| compound | system | functional | remark | result |
|---|---|---|---|---|
| AlHF(a) → AlH(a) + F(a) on the W(110) facet | - | harmonic transition-state theory on optB88-vdW//rev-vdW-DF2 | the same calculation in rev-vdW-DF2 missed its lab check on barriers | log10(kf/s⁻¹) at 200 °C -0.1; log10(kf/s⁻¹) at 300 °C 2.0; log10(kf/s⁻¹) at 400 °C 3.6; log10 of the reverse rate coefficient in s⁻¹ per surface site at 300 °C, for unit coverages of the reacting species 10.7 |
| gas-phase reaction C6H5NH2 + cyclo[OSiH2OSiH2OSiH2OSiH2] → C6H5NHSiH2OSiH2OSiH2OSiH2OH | second reactant: a molecular model of a siloxane ring of four Si; surface modeled: silica | transition-state theory with Eckart tunneling on PBE0-D3(BJ)//ωB97X-D3(BJ) | not checked against measurements | log10 of the bimolecular rate constant in cm³/(molecule·s) at 100 °C (high-pressure limit) -32.9; log10 of the bimolecular rate constant in cm³/(molecule·s) at 200 °C (high-pressure limit) -29.4; log10 of the bimolecular rate constant in cm³/(molecule·s) at 300 °C (high-pressure limit) -27.0; log10 of the bimolecular rate constant in cm³/(molecule·s) at 400 °C (high-pressure limit) -25.3 |
| amorphous SiO2 with 4.1 OH per nm² | etch step (*O)3SiF + CF2(g) → (*O)2SiF-CF2-*O (CF2 inserting into the Si-O back bond), at a site with one Si that starts bonded to F at 1.56, O at 1.61, O at 1.62 and O at 1.63 Å, whose 1.61 Å bond breaks, 1.45 nm² cell | transition-state theory on HSE06-D3(BJ)//r²SCAN+rVV10 with a ωB97M-V cluster correction | r2SCAN+rVV10 missed its lab check on barriers; one patch of a glass that a learned potential made; one site of one small amorphous model; the surface is metastable, as it has a lower form | log10 of the elementary-step rate per free surface site in s⁻¹ from the gas at p = 1 Torr and T = 25 °C -7.8; log10 of the elementary-step rate per free surface site in s⁻¹ from the gas at p = 1 Torr and T = 250 °C -4.2; log10 of the elementary-step rate per free surface site in s⁻¹ from the gas at p = 1 Torr and T = 600 °C -2.2; log₁₀[k(25 °C)/s⁻¹] for reaction from the adsorbed complex -2.7; log₁₀[k(250 °C)/s⁻¹] for reaction from the adsorbed complex 3.1; log₁₀[k(600 °C)/s⁻¹] for reaction from the adsorbed complex 6.2 |
| the gas-phase reaction Y(NMe2)3 + H2O → Y(NMe2)2(OH) + HNMe2 | - | ωB97M(2)//PBE0-D3(BJ) | not checked against measurements | reaction enthalpy at 298 K -78.3 kJ/mol |
| the gas-phase reaction P(NHtBu)3 → P(NH2)(NHtBu)2 + Me2C=CH2 | - | transition-state theory on CCSD(T)//PBE0-D3(BJ) | not checked against measurements | log10 of the HPL rate constant k∞ in s⁻¹ at 200 °C -18.2; log10 of the HPL rate constant k∞ in s⁻¹ at 300 °C -12.6; log10 of the HPL rate constant k∞ in s⁻¹ at 400 °C -8.7 |
| reaction of adsorbed cyclo[CCHCHCHCHCH] with adsorbed O to adsorbed cyclo[CCCHCHCHCH] and OH on Ru(0001) | - | rev-vdW-DF2 | not checked against measurements | ΔrE for separately adsorbed species 1.15 eV |
| the gas-phase dissociative electron attachment e⁻ + ZnEt(OtBu) → Zn(OtBu)⁻ + C2H5 | - | r²SCAN-D4//ωB97X-D3(BJ) | not checked against measurements | thermochemical onset at 0 K 1.12 eV |
| free pair of neutral fluorine and tungsten atoms | lowest-energy electronic solution found, vs. two non-interacting atoms | scalar-relativistic Hartree-Fock | not checked against measurements; lacks spin-orbit coupling, which matters here | two-body interaction energy at 1.4 Å separation 5.052 eV; two-body interaction energy at 1.5 Å separation 1.068 eV; two-body interaction energy at 1.6 Å separation -1.315 eV |